Computed values

PBEsol run on ordered Mg0.5Cd0.5Te (P-4m2) (remark: without LO-TO splitting) finished: highest-frequency Γ mode without LO–TO splitting = 255 1/cm
LDA run on RbAu5 (P6/mmm), on the lattice of BaAu5 (remark: without LO-TO splitting) finished: highest-frequency Γ mode without LO–TO splitting = 172 1/cm
MACE-MPA-0 (machine-learned potential) run on CdInGaS4 (P222) (remark: without LO-TO splitting) finished: highest-frequency Γ mode without LO–TO splitting = 308 1/cm
PET-OMat-S (machine-learned potential) run on Mn3Fe3GaBi (P-6m2) (remark: without LO-TO splitting) finished: highest-frequency Γ mode without LO–TO splitting = 254 1/cm
PET-OMat-S (machine-learned potential) run on Sn2Bi2Se5 (Cm) (remark: without LO-TO splitting) finished: highest-frequency Γ mode without LO–TO splitting = 152 1/cm
SevenNet-l3i5 (machine-learned potential) run on ordered WGe0.5Si0.5O4 (Cmm2) (remark: without LO-TO splitting) finished: highest-frequency Γ mode without LO–TO splitting = 766 1/cm
PET-OMAD-S (machine-learned potential) run on zinc-blende GeC (F-43m) (remark: without LO-TO splitting) finished: highest-frequency Γ mode without LO–TO splitting = 656 1/cm
PET-OMAD-S (machine-learned potential) run on Au6SnGe (Pmm2) (remark: without LO-TO splitting) finished: highest-frequency Γ mode without LO–TO splitting = 141 1/cm
SevenNet-0 (machine-learned potential) run on In2TeN (R-3m) (remark: without LO-TO splitting) finished: highest-frequency Γ mode without LO–TO splitting = 121 1/cm
r²SCAN run on rock-salt VC (Fm-3m) (remark: without LO-TO splitting) finished: highest-frequency Γ mode without LO–TO splitting = 542 1/cm
MACE-MPA-0 (machine-learned potential) run on vacancy-ordered double perovskite Cs2PdI6, -2% [110] uniaxial strain (remark: without LO-TO splitting) finished: highest-frequency Γ mode without LO–TO splitting = 183 1/cm
PBE run on NiSi2 (Fm-3m), +1.2% uniaxial strain along [001] (remark: without LO-TO splitting) finished: highest-frequency Γ mode without LO–TO splitting = 317 1/cm